Computed values

Formula	Symmetry	System	Functional	Remark	Result
wz-AlN:Zn,Hf with 16.7% Zn and 16.7% Hf as percentages of all cation sites	-	(0001) film, biaxial strain ε = +2%, one quasi-random cation arrangement in an Al32Zn8Hf8N48 cell	PBEsol	not checked against measurements	static k value perpendicular to the c-axis at fixed strain 10.44; static relative permittivity εr along c at constant strain 15.33
ZrO2 (polar orthorhombic, Pca2_1) co-doped with La on 6.25% and Si on 3.12% of cation sites, with charge-compensating vacancies on 1.56% of the O sublattice	-	zero stress, single Zr29La2SiO63 SQS, homogeneous polarization switching via the tetragonal phase	r²SCAN+rVV10	not checked against measurements	energy of the switched state relative to the initial state, with the dopant sites unchanged 29.4 meV per formula unit; switched charge density along c divided by two (Ps) 39.9 μC/cm2
interstitial Cl in amorphous Ga-Zn oxide (Ga:Zn = 2:1)	-	charge -1, as a chloride ion, with Cl bonded to Zn at 2.22 Å	r2SCAN	a learned potential made the glass	maximum harmonic wavenumber ν̃_max of the defect atoms, host held fixed 290 cm-1; atoms-in-molecules (AIM) charge on that chlorine atom -0.68 e
IrAl	Pm-3m, cubic	freestanding 0.75 nm (100) film, 5-layer slab, Al-terminated on both sides	RPBE on rescaled r²SCAN geometries	-	largest atomic moment, m_max 0.09 μB; minimum local magnetic moment (negative if antiparallel to the largest) -0.09 μB; sum of local magnetic moments per 5-atom cell 0.00 μB
gas-phase bond fission of CF3NO yielding CF3N + O	-	parent molecule: trifluoronitrosomethane	ωB97M-V//ωB97X-D3(BJ)	not checked against measurements	energy required to break the bond at T = 0 K 5.05 eV
aqueous cleavage of the Si-N bond of SiF3-NHSiH3 (a cluster model of silicon nitride) by NH2OH (by its O)	-	3 added explicit waters, c(etchant) = 1 mol/L, along the associative path	DLPNO-CCSD(T)/CBS//B3LYP-D4 plus ωB97M-V/SMD solvation	this method missed its lab check; no saddle was found, so a constrained structure stands in for it	G(TS1) − G(separated reactants) for Si–O formation at 25 °C 29.2 kJ/mol
gas-phase dissociation YH(OEt)2 → YH(OEt) + OEt	-	-	ωB97M-V//ωB97X-D3(BJ)	not checked against measurements; a structure keeps a stray imaginary mode	energy required to break the bond at T = 0 K 4.92 eV
Co3 cluster on Ta(110)	-	most stable structure located, not reacted with the substrate	r²SCAN+rVV10	this method missed its lab check; the reference is hcp Co, though this method puts fcc lower	E_form per atom (vs. bulk metal) 0.23 eV
polar orthorhombic (Pca21) Hf0.5Zr0.5O2 with In on 18.8% of the cation sites and compensating vacancies on 4.69% of the O sites	-	unstressed, disorder represented by a single Hf13Zr13In6O61 quasirandom cell	LDA	not checked against measurements; the polar phase is strongly distorted; a more distorted form of the stress-free polar phase is lower	a lattice parameter 5.156 Å; b lattice parameter 5.041 Å; c-axis lattice constant 5.046 Å
hydroxylated monoclinic ZrO2(-111) surface (4.5 bridging OH/nm²)	-	surface O atom (bonded to H and Zr; accepting an H bond from O; 0.8 Å above the adsorbate-free surface's top heavy atom) beside intact adsorbed EtOH, surface concentration Γ = 0.75 nm⁻²	r²SCAN ΔSCF on r²SCAN+rVV10 geometries	its lab check passed, but had no case like this; a bond of the surface opens	O 1s XPS binding energy referred to the vacuum level of the surface before adsorption and calibrated to a single measured peak 535.81 eV; oxygen 1s core-electron binding energy shift (ΔCEBE) from the same level in the substrate 1.15 eV; initial-state term of ΔEB(O 1s) relative to the substrate line -0.08 eV; final-state (screening) contribution to the O 1s binding energy shift from the substrate line 1.23 eV
amorphous Si3N4 with 4.3 NH2 and 4.3 NH per nm²	-	etch step (*N)2SiF2 + HF(g) + H2O(g) → (*N)SiF3 + *NH + H2O(g) (HF breaking the Si-N back bond, with H2O as the proton's relay; once the site has reacted with 1 HF), at the Si that starts bonded to F at 1.59, F at 1.61, N at 1.73 and N at 1.75 Å, whose 1.73 Å bond breaks, 1.16 nm² cell	r²SCAN+rVV10	one patch of a glass that a learned potential made; one site of one small amorphous model; the surface is metastable, as it has a lower form	slab HOMO energy vs. vacuum before the reaction step -4.89 eV; slab LUMO energy vs. vacuum before the reaction step -0.87 eV; change Δp in the outward component of the cell's electric dipole moment from the starting surface to the activated complex -0.53 e Å; partial atomic charge (Hirshfeld) of the reacting Si in the transition structure 0.57 e
monoclinic (P21/c) ZrO2 with Y on 6.25% of the cation sites and compensating vacancies on 1.56% of the O sites, with the dopants filling adjacent cation planes in turn, normal to the polar phase's b axis	-	stress-free, Zr30Y2O63 cell	HSE06	not checked against measurements	shortest edge length of the pseudo-cubic unit cell 5.170 Å; bpc (apc ≤ bpc ≤ cpc) 5.211 Å; largest pseudocubic lattice parameter 5.336 Å
the gas-phase oxidative addition RhCl(CO)2 + SiH2Cl2 → RhH(SiHCl2)Cl(CO)2	-	-	collision-limit rate theory on CCSD(T)//ωB97X-D3(BJ)	the same calculation in ωB97M-V missed its lab check on rates; no saddle was found, and the real rate may be far lower; may be far slower at low pressure	upper limit to log₁₀ k at 100 °C (high-pressure limit, k in cm³ molecule⁻¹ s⁻¹) -9.6; upper limit to log₁₀ k at 200 °C (high-pressure limit, k in cm³ molecule⁻¹ s⁻¹) -9.5; upper limit to log₁₀ k at 300 °C (high-pressure limit, k in cm³ molecule⁻¹ s⁻¹) -9.5; upper limit to log₁₀ k at 400 °C (high-pressure limit, k in cm³ molecule⁻¹ s⁻¹) -9.4
vitreous MgSiO3	-	reaction Si-O + HF → Si-F + H-O of one molecule with one Si-O bond, lowest of all such bonds tested	r²SCAN+rVV10	barely checked against measurements; a learned potential made the glass; probably about 0.2 eV too low, to judge by coupled cluster on molecules; the search is unsure in glasses with a metal; the molecule may have easier ways to react; the attacked bond doesn't fully break	ΔE‡ (relative to the separated gas molecule and glass) -0.32 eV
zinc-blende InSb	F-43m	interstitial N	HSE06	an unsure finite-size correction; a lower state may be missing; spin-orbit coupling matters here, and is left out; this method missed its lab check	trap level Et − Ev (0/1+) 0.16 eV; trap depth Ec − Et (0/1+) 0.20 eV
Ba	Im-3m	r2SCAN structure	r2SCAN	the structure isn't fully relaxed	ρ₀λ product (constant mean free path approximation) 25.4 ×10⁻¹⁶ Ω m²